Simulation summary

Y$_3$Ru$_2$Zn$_4$ (C2/m); LDA; D(E) averaged from about 0.2 eV below to about 0.2 eV above E$_F$ 0.599 states/eV per atom